DFT results

crystal  symmetry  case  functional  result
Ta3Ga4  Immm  -  PET-OMAD-S (machine-learned potential)  volume per atom 15.9 Å³/atom
ordered Sn1.25Si0.75C  #156  -  DFT-PBEsol  electronic DOS in a window of about ±0.4 eV centered on the Fermi energy 0.282 states/eV per atom
ordered Ga0.25Al0.75P0.25As0.75  #8  -1.5% biaxial strain in the (010) plane  DFT-PBEsol  static k value 11.9
LiAlSn2O6  R3  -  DFT-HSE06  computed minimum direct band gap 4.365 eV